Simulation summary

hexagonal GaN, Nb at the Ga position (Nb_{Ga}), charge state +1, 1 unpaired electron | r²SCAN | on-site force constant of Nb (softest direction) 16.4 eV/Å² | on-site force constant of Nb (intermediate direction) 17.8 eV/Å² | on-site force constant of Nb (stiffest direction) 32.1 eV/Å²